Simulation summary

According to RPBE, a dangling bond on a Ga atom back-bonded to two As and one O, near the interface between Al2O3 and In0.5Ga0.5As(001) terminated by cations (0.5 Å into the In0.5Ga0.5As from interface 1, the upper cation-terminated (001) face of In0.5Ga0.5As against Al2O3, total charge 0, reaction: Ga• + HF → Ga-F + H) (remark: one path at one site in one model; an end point may not be fully relaxed; not checked against measurements) has a reaction energy ΔEr with non-interacting reactants and non-interacting products of 0.98 eV. At the DFT-HSE06 level, a Si dangling bond (backed by two Si and one O) near the interface of HfO2/SiO2 on Si(001) (0.6 Å into the Si from interface 1, the upper (001) face of Si against SiO2, total charge 0, reaction: Si• + H2 → Si-H + H) (remark: one path at one site in one model; this method missed its lab check) shows a reaction energy ΔEr with non-interacting reactants and non-interacting products of 1.01 eV. At the HISS level, a Si3≡Si• dangling bond near the SiO2/Si(001) interface, model 3 (0.8 Å into the Si from interface 2, total charge 0, reaction: Si• + HCl → Si-Cl + H) (remark: one path at one site in one model; may include a change elsewhere in the stack; not checked against measurements) shows a reaction energy ΔEr with non-interacting reactants and non-interacting products of 1.15 eV. According to RPBE, an N DB with three Ga back bonds near the Si3N4/GaN interfaces on the polar faces (0.9 Å into the GaN from interface 2, the N face, (000-1), of GaN against Si3N4, total charge 0, reaction: N• + H2 → N-H + H) (remark: one path at one site in one model; an end point may not be fully relaxed; not checked against measurements) has a reaction energy ΔEr with non-interacting reactants and non-interacting products of -0.04 eV. According to DFT-r2SCAN, Si dangling bond back-bonded to two N and one O near the Si4O5N2/Si(001) interface (1.9 Å into the amorphous Si4O5N2 from interface 1, total charge 0, reaction: Si• + HF → Si-F + H) (remark: one path at one site in one model; the bonds that change differ from those named; may include a change elsewhere in the stack; not checked against measurements) has a reaction energy ΔEr with non-interacting reactants and non-interacting products of -0.83 eV. At the HISS level, a Si dangling bond (backed by two Si and one O) near the interface of Hf0.5Zr0.5O2/SiO2 on Si(001) (0.5 Å into the Si from interface 4, the lower (001) face of Si against SiO2, total charge 0, reaction: Si• + H2 → Si-H + H) (remark: one path at one site in one model; the same calculation in HSE06 missed its lab check) shows a reaction energy ΔEr with non-interacting reactants and non-interacting products of 0.82 eV. According to r2SCAN+rVV10, a dangling bond of Ge3≡Ge• type near the Ge(001)/GeO2 interface (1.5 Å into the Ge from interface 2, total charge 0, reaction: Ge• + H2 → Ge-H + H) (remark: one path at one site in one model; not checked against measurements) has a reaction energy ΔEr with non-interacting reactants and non-interacting products of 1.81 eV. At the LC-ωPBE level, three-coordinated Si bonded to one Ge, one O and one Si near the interface of HfO2/SiO2 on Si0.5Ge0.5(001) biaxially strained to Si (0.7 Å into the Si0.5Ge0.5 from interface 1, the upper (001) face of Si0.5Ge0.5 against SiO2, total charge 0, reaction: Si• + HCl → Si-Cl + H) (remark: one path at one site in one model; not checked against measurements) shows a reaction energy ΔEr with non-interacting reactants and non-interacting products of 0.57 eV. At the r2SCAN+rVV10 level, Si DB with Si_2O backbonding near the Al2O3/Si(001) interface (0.6 Å into the Si from interface 2, the lower (001) face of Si against Al2O3, total charge 0, reaction: Si• + HCl → Si-Cl + H) (remark: one path at one site in one model; an end point may not be fully relaxed; not checked against measurements) shows a reaction energy ΔEr with non-interacting reactants and non-interacting products of 0.08 eV. According to r2SCAN+rVV10, an N dangling bond (backed by two Ga and one Al) near the interface of Si3N4 on the polar faces of Al0.25Ga0.75N (0.8 Å into the Al0.25Ga0.75N from interface 2, the N face, (000-1), of Al0.25Ga0.75N against Si3N4, total charge 0, reaction: N• + H2 → N-H + H) (remark: one path at one site in one model; not checked against measurements) has a reaction energy ΔEr with non-interacting reactants and non-interacting products of -0.19 eV. At the DFT-HSE06 level, a silicon dangling bond back-bonded to one oxygen and two germanium atoms near the interface of HfO2/SiO2 on Si0.75Ge0.25(001) biaxially strained to match silicon (0.4 Å into the Si0.75Ge0.25 from interface 4, the lower (001) face of Si0.75Ge0.25 against SiO2, total charge 0, reaction: Si-H + HCl → Si-Cl + H2) (remark: one path at one site in one model; not checked against measurements) shows a reaction energy ΔEr with non-interacting reactants and non-interacting products of -0.69 eV. At the HISS level, a Si dangling bond (backed by two Si and one Ge, a centre of the Pb family) near the interface of SiO2 on Si0.75Ge0.25(001) coherently strained to Si (0.9 Å into the Si0.75Ge0.25 from interface 1, total charge 0, reaction: Si• + HF → Si-F + H) (remark: one path at one site in one model; not checked against measurements) shows a reaction energy ΔEr with non-interacting reactants and non-interacting products of 0.21 eV. According to DFT-HSE06, a Si dangling bond (backed by two N and one O) near the interface of Si2N2O on Si(001) (3.4 Å into the amorphous Si2N2O from interface 2, total charge 0, reaction: Si• + HF → Si-F + H) (remark: one path at one site in one model; an end point may not be fully relaxed; not checked against measurements) has a reaction energy ΔEr with non-interacting reactants and non-interacting products of 0.10 eV.